DFT results

- gaseous tris(tert-butoxo)bismuth (Bi(OtBu)3), C atom (bonded to 3 H and C; one of 9 alike), single molecule in vacuum: PBEsol ΔSCF on r2SCAN+rVV10 geometries (remark: its lab check passed, but lacked some of these elements) EB(C 1s) (E_vac = 0, calibrated to one experimental line) 290.04 eV, ΔBE(C 1s) vs. gas-phase CH4 (reference C bonded to 4 H) -0.80 eV
- Mo(110) (clean surface), C atom (in CO; bonded to O, and to 3 Mo of the surface) of the adsorbed product of the step Mo(CO)6 → Mo(CO)5* + CO*, coverage 0.89 × 10¹⁴ cm⁻²: RPBE ΔSCF on r2SCAN+rVV10 geometries (remark: not checked against measurements; the product may have lower forms) chemical shift ΔEb of the C 1s photoelectron line after adding the work function of the surface without adsorbates, taking C attached to O and Mo in gas-phase Mo hexacarbonyl as zero -4.10 eV
- GaAs (F-43m) with O on 3.7% of the As sites (8.1×10²⁰ cm⁻³), periodic array of neutral dopants, at the undoped r2SCAN lattice: r²SCAN (remark: not checked against measurements) calculated lattice-strain component of ΔEg upon doping 0.127 eV
- polar orthorhombic hafnium oxide [No. 29], H_i defect, spin magnetic moments of 1 and 0 μB in charge states 0 and -1, respectively, metastable in charge state 0: HSE (remark: one charge is never the lowest (negative U); such barriers missed their lab check, and real ones can be far lower) Marcus-theory energy barrier to electron capture, initial charge 0 0.21 eV, classical barrier for hole capture at charge state -1 (configuration-coordinate diagram) 0.15 eV, nonradiative hole capture barrier in the Marcus approximation, charge state -1 before capture 0.02 eV
- Ti(OMe)4 adsorbed on bare Co(0001), adsorbed without dissociation, 0.68/nm²: vdW-DF2 shortest Ti_ads–Co_surf bond distance 2.43 angstrom
- Heusler Cu2TiIn [Fm-3m], r2SCAN structure: HSE ⟨vF⟩ 6.25 ×10⁵ m/s
- gas-phase association complex of MoCl5 and Si(OH)(CH3)(OSiH3)2 preceding formation of Mo(OSi(CH3)(OSiH3)2)Cl4 with loss of HCl, doublet; second reactant: a molecular model of a silanol beside a methyl; surface modeled: a low-k organosilicate: ωB97X-D3(BJ) entropy minus the summed entropies of the isolated reactants, all at 1 bar and 298 K -199.4 J/(mol K), Hirshfeld partial charge summed over the first reactant's atoms -0.10 e, net spin population on the first reactant fragment 0.98
- amorphous SiO2 surface with an OH density of 4.1 nm⁻², etch step (*O)SiF3 + HF(g) + HF(g) → *OH + HF(g) + SiF4(g) (HF breaking the last Si-O back bond, with a second HF as the proton's relay; once the site has reacted with 2 HF), initial first coordination shell of one Si: F at 1.56, 1.57, 1.57 Å and O at 1.60 Å, in-plane cell area 1.45 nm²: RPBE//r2SCAN+rVV10 (remark: not checked against measurements; a better way to the gas may need less; one patch of a glass that a learned potential made; one site of one small amorphous model; the surface is metastable, as it has a lower form) desorption energy of the two gaseous products together 0.14 eV